{"formula": "NiAs-type AlP", "case": "neutral phosphorus self-interstitial, 48-atom simulation cell", "xc": "DFT-PBEsol", "density of electronic states g(E) within roughly 0.4 eV on either side of the Fermi level [states/eV per atom]": 0.142}
{"formula": "Sr4Zn", "sg": "Pm-3m", "xc": "DFT (r2SCAN)", "density of electronic states g(E) within roughly 0.4 eV on either side of the Fermi level [states/eV per atom]": 1.257}
{"formula": "NTi2Zn", "sg": "P6_3/mmc", "case": "ruthenium at the zinc position, 1 out of 8", "xc": "hybrid DFT (HSE06)", "density of electronic states g(E) within roughly 0.4 eV on either side of the Fermi level [states/eV per atom]": 0.408}
{"formula": "CoFe6Ni", "sg": "P4/mmm", "xc": "DFT (r2SCAN)", "density of electronic states g(E) within roughly 0.4 eV on either side of the Fermi level [states/eV per atom]": 0.456, "spin polarisation of the electronic states near the Fermi level [%]": -40.19, "maximum local spin moment [μ_B]": 2.973, "M_orb for the most magnetic atomic species [μ_B]": 0.048, "E_mix (ref. Fe3Co and Fe3Ni, both Fm-3m) [meV per atom]": -11.12}
{"formula": "Al2Co10NbPt2W", "sg": "Imm2", "xc": "DFT-PBEsol", "density of electronic states g(E) within roughly 0.4 eV on either side of the Fermi level [states/eV per atom]": 1.196, "spin polarisation of the electronic states near the Fermi level [%]": -30.82, "maximum local spin moment [μ_B]": 0.940, "E_mix (ref. NbCo5PtAl and WCo5PtAl, both Amm2) [meV per atom]": 0.459}
{"formula": "TiRh3", "sg": "Pm-3m", "case": "W substituting for Ti, 1 in 8", "xc": "hybrid DFT (HSE06)", "density of electronic states g(E) within roughly 0.4 eV on either side of the Fermi level [states/eV per atom]": 0.493}
{"formula": "IrSn2", "sg": "Fm-3m", "xc": "vdW-DF-cx", "density of electronic states g(E) within roughly 0.4 eV on either side of the Fermi level [states/eV per atom]": 0.454}
{"formula": "As6Rh7Yb4", "sg": "Im-3m", "xc": "optPBE-vdW", "remark": "4f moments left out", "density of electronic states g(E) within roughly 0.4 eV on either side of the Fermi level [states/eV per atom]": 0.409, "maximum local spin moment [μ_B]": 0.000}
{"formula": "Pd12ScSn3", "sg": "P4/mmm", "case": "neutral tin vacancy (site 1 of 2), 32-atom simulation cell", "xc": "r²SCAN-L", "density of electronic states g(E) within roughly 0.4 eV on either side of the Fermi level [states/eV per atom]": 0.644}
{"formula": "C15 Fe2Hf", "sg": "Fd-3m", "case": "tantalum at the hafnium position, 25% Ta doping", "xc": "hybrid DFT (HSE06)", "density of electronic states g(E) within roughly 0.4 eV on either side of the Fermi level [states/eV per atom]": 0.334, "spin polarisation of the electronic states near the Fermi level [%]": 51.38, "net spin magnetisation per cell [μ_B]": 17.02, "maximum local spin moment [μ_B]": 3.001}
{"formula": "Rh7Al", "sg": "Fm-3m", "xc": "DFT (r2SCAN)", "density of electronic states g(E) within roughly 0.4 eV on either side of the Fermi level [states/eV per atom]": 0.937}
{"formula": "ordered Hf0.5Zr0.5N", "sg": "Pmmn", "case": "sodium at the hafnium position, 1 out of 8", "xc": "DFT (r2SCAN)", "density of electronic states g(E) within roughly 0.4 eV on either side of the Fermi level [states/eV per atom]": 0.247}